Simulation summary

crystal, case, functional, remark, result
bare Pt(111), "reaction [C2H3O2]* + Hf(NMe2)4 → NMe2* + [C2H3O2]Hf(NMe2)3* (Hf(NMe2)4 = tetrakis(dimethylamido)hafnium) at a full inhibitor layer of acetic acid (bound by AcOH → C2H3O2* + ½ H2; 7.2 per nm²), 1.67 nm² cell, gas at 10 Pa", transition-state theory on rev-vdW-DF2//r2SCAN+rVV10, "not checked against measurements; a structure isn't fully relaxed; from a constrained structure, not a true saddle; the final products' energy is unknown; with estimated vibrations", "log10(r_net / s⁻¹) per site at 150 °C, competing reactions neglected -43.8; log10(r_net / s⁻¹) per site at 250 °C, competing reactions neglected -36.6; log10(r_net / s⁻¹) per site at 350 °C, competing reactions neglected -31.7"
pristine Mo(110), "reaction MoF6 → MoF6* (between the inhibitors) at a full inhibitor layer of trimethoxy(propyl)silane (bound by Si(nPr)(OMe)3 → SiC5H13O2* + CH2O* + ½ H2; 2.0 per nm²), 1.54 nm² slab cell, gas phase at 10 Pa", transition-state theory on rev-vdW-DF2//r2SCAN+rVV10, "not checked against measurements; from a constrained structure, not a true saddle; other bonds change too; the adsorbed precursor is ionized, so this holds only at about one per cell; the top may be a constrained point on the way into the layer; with estimated vibrations", "log10(r_net / s⁻¹) per site at 250 °C, competing reactions neglected 4.2; log10(r_net / s⁻¹) per site at 400 °C, competing reactions neglected 4.1; log10(r_net / s⁻¹) per site at 550 °C, competing reactions neglected 4.1"